CaGa₂As₂O₇ [R32, #155] by OFR2 → average electron effective mass 1.55 m₀
In₂Ga₅AlAs₈ [P3m1, #156] by r2SCAN → average electron effective mass 0.05 m₀
Fr3ScF6 [I4/m] by r²SCAN+D3(BJ) → average electron effective mass 0.40 m₀
Mg₂AgAlSe₄ [I-42m, #121] by PBEsol → average electron effective mass 0.16 m₀
BaY2O4 [Fd-3m] by HISS+SOC → average electron effective mass 0.48 m₀
Zr₃S₅Te [P31m, #157] by r²SCAN+rVV10 → average electron effective mass 0.65 m₀
Sr₃La₃P₃TeSe₂ [Cm, #8] by r2SCAN (remark: doubtful) → average electron effective mass 0.40 m₀
Mg2SiGeO6 [C2/m] by PBEsol → average electron effective mass 0.35 m₀
Zn3CdAl2P2N8 [P1] by HISS → average electron effective mass 0.38 m₀
Sr₂CdH₆ [Fm-3m, #225] by r²SCAN+D3(BJ) → average electron effective mass 0.46 m₀
SrCaMo₂O₈ [I-4, #82] by r²SCAN+D3(BJ)-ATM → average electron effective mass 2.77 m₀
HgAl₂SeTe₃ [P1, #1] by optPBE-vdW (remark: doubtful) → average electron effective mass 0.15 m₀
Ba₂GaTaO₆ [Fm-3m, #225] by HSE06 → average electron effective mass 1.09 m₀
NaBO2 [I-42d] by PBEsol → average electron effective mass 0.56 m₀
Cs₂CaCd₂S₄ [C2/m, #12] by vdW-DF3-opt1 → average electron effective mass 0.27 m₀
BiSb₃Ge₂O₁₀ [P1, #1] by r2SCAN (remark: doubtful) → average electron effective mass 0.81 m₀
YIn2GaN4 [Pm] by r2SCAN → average electron effective mass 0.14 m₀
CaSb₂SnO₆ [R3, #146] by LDA → average electron effective mass 0.93 m₀
CsLuSSe [R3m, #160] by MS-B86bl → average electron effective mass 0.49 m₀
MgCd5S2Te4 [P3m1] by TM → average electron effective mass 0.11 m₀
MgAg₂SiS₄ [I-4, #82] by LDA → average electron effective mass 0.22 m₀
BaMg₃C₄N₈ [R-3m, #166] by PBEsol → average electron effective mass 0.55 m₀
Hf₂CN₄ [P-3m1, #164] by SCAN+rVV10 → average electron effective mass 0.94 m₀
Li2CrOCl5 [Cm] by vdW-DF-cx (remark: doubtful) → average electron effective mass 4.98 m₀
LuAuO₂ [R-3m, #166] by r2SCAN → average electron effective mass 0.61 m₀
B2GaAl2N5 [I-4m2] by r2SCAN → average electron effective mass 0.51 m₀
Mg2V2O7 [C2/m] by PBEsol (remark: doubtful) → average electron effective mass 2.25 m₀
BaSrO₄ [Pmmm, #47], 1:1 superlattice by r2SCAN (remark: doubtful) → average electron effective mass 0.74 m₀
Ag₄Ge₂S₄TeSe [Cm, #8] by PBEsol → average electron effective mass 0.07 m₀
PdPbCl₆ [R-3m, #166] by LDA → average electron effective mass 0.33 m₀
Cs4SSe [P4/mmm] by HSE06 → average electron effective mass 0.34 m₀
CsRbBr₂F₂ [I4mm, #107] by optPBE-vdW → average electron effective mass 1.34 m₀